Within rev-vdW-DF2//r2SCAN+rVV10, the reaction [C5H9O2]* + HfCp(NMe2)3 → NMe2* + [C5H9O2]Hf(C5H5)(NMe2)2 (HfCp(NMe2)3 = (cyclopentadienyl)tris(dimethylamido)hafnium) at a full inhibitor layer of pivalic acid (bound by tBuCOOH + NH2* → C5H9O2* + NH3; 3.4 per nm²), less one molecule per cell, on amorphous Si3N4, surface groups: 4.3 NH2/nm² + 4.3 NH/nm² (slab cell with a surface area of 1.16 nm²) (remark: not checked against measurements; from a constrained structure, not a true saddle; its edge-sharing tetrahedra may be unusually reactive; one patch of a glass that a learned potential made; the slab has a lower form) is found to have an ETS relative to the separated reactants of 3.85 eV and an activation energy from the adsorbed state of 4.61 eV. Within rev-vdW-DF2//r2SCAN+rVV10, the reaction Ru(tmm)(CO)3 → Ru(tmm)(CO)2* + CO (Ru(tmm)(CO)3 = tricarbonyl(trimethylenemethane)ruthenium) at a full inhibitor layer of acetic acid (bound by AcOH + OH* → C2H3O2* + H2O; 6.7 per nm²) on amorphous HfO2 with 6.7 OH/nm² (slab cell with a surface area of 1.19 nm²) (remark: not checked against measurements; a structure isn't fully relaxed; a surface atom is drawn up, over an unknown barrier; from a constrained structure, not a true saddle; one patch of a glass that a learned potential made; other bonds change too) is found to have an ETS relative to the separated reactants of 3.91 eV, an activation energy from the adsorbed state of 4.47 eV and a transition-state energy difference between the inhibited and uninhibited surfaces (inhibited − uninhibited, each at its best site) of 3.02 eV. Within rev-vdW-DF2//r2SCAN+rVV10, the reaction [C2H6N]* + Ru(EtCp)2 → EtCp* + [C2H6N]Ru(EtCp) (Ru(EtCp)2 = bis(ethylcyclopentadienyl)ruthenium) at a full inhibitor layer of bis(dimethylamino)dimethylsilane (bound by SiMe2(NMe2)2 → SiC4H12N* + C2H6N*; 1.1 per nm²), less one molecule per cell, on bare TiN(100) (1.78 nm² cell) (remark: not checked against measurements; from a constrained structure, not a true saddle) is found to have an ETS relative to the separated reactants of 1.83 eV and an activation energy from the adsorbed state of 2.77 eV. Within optB88-vdW//r2SCAN+rVV10, the reaction C4H11OSi* + H2O → SiMe3(OMe) + OH* at a full inhibitor layer of methoxytrimethylsilane (bound by SiMe3(OMe) → SiC4H11O* + ½ H2; 2.5 per nm²) on clean (0001) facet of Ru (slab cell with a surface area of 1.57 nm²) (remark: r2SCAN+rVV10 missed its lab check on layers' densities and losses; some of the layer's molecules broke further as it was packed) is found to have an ETS relative to the separated reactants of 0.39 eV, a ΔE_rxn (separated reactants → adsorbed products) of -0.41 eV, an E(separated products) − E(separated reactants) of 0.46 eV, an overall reaction energy, separated reactants to separated products (annealed surface) of 0.29 eV and a desorption energy E_des of the gas-phase product of 0.86 eV. The reaction OH* + tBuCOOH → O2CtBu* + H2O (tBuCOOH = pivalic acid) on amorphous Al2O3 with 7.2 OH/nm² (slab cell with a surface area of 1.11 nm²) was studied in ωB97M-V//r2SCAN+rVV10 (remark: r2SCAN+rVV10 missed its lab check on barriers; one patch of a glass that a learned potential made; the slab has a lower form), where its ETS relative to the separated reactants equals -1.28 eV. The reaction O-H* + HfCp(NMe2)3 → O-Hf(C5H5)(NMe2)2* + HNMe2 (HfCp(NMe2)3 = (cyclopentadienyl)tris(dimethylamido)hafnium) at a full inhibitor layer of (dimethylamino)trimethylsilane (bound by SiMe3(NMe2) + H* → SiC3H9* + C2H7N; 2.8 per nm²) on amorphous SiO2 with 4.1 OH/nm² (slab cell with a surface area of 1.45 nm²) was studied in HSE06-D3(BJ)//r2SCAN+rVV10 (remark: not checked against measurements; from a constrained structure, not a true saddle; one patch of a glass that a learned potential made; the slab has a lower form), where its ETS relative to the separated reactants equals 1.62 eV, its activation energy from the adsorbed state equals 2.30 eV and its transition-state energy difference between the inhibited and uninhibited surfaces (inhibited − uninhibited, each at its best site) equals 3.28 eV. Within optB88-vdW//r2SCAN+rVV10, the reaction [C2H3O2]H* + Hf(NMe2)4 → [C2H3O2]Hf(NMe2)3* + HNMe2 (Hf(NMe2)4 = tetrakis(dimethylamido)hafnium) at a full inhibitor layer of acetic acid (bound by AcOH + OH* → C2H3O2* + H2O; 3.9 per nm²), less one molecule per cell, on amorphous Ta2O5 with 4.7 OH/nm² (slab cell with a surface area of 1.27 nm²) (remark: not checked against measurements; one patch of a glass that a learned potential made; the slab has a lower form) is found to have an ETS relative to the separated reactants of -1.45 eV, an activation energy from the adsorbed state of 0.27 eV, a ΔE_rxn (separated reactants → adsorbed products) of -3.05 eV and an E(separated products) − E(separated reactants) of -2.25 eV. The reaction MoCl5 → MoCl5* (between the inhibitors) at a full inhibitor layer of butanal (bound by butanal → C4H7O* + ½ H2; 5.9 per nm²) on clean (110) facet of Mo (slab cell with a surface area of 1.54 nm²) was studied in r2SCAN+rVV10 (remark: not checked against measurements; the inhibitors move aside, over an unknown barrier; the top may be a constrained point on the way into the layer), where its ETS relative to the separated reactants equals -0.64 eV.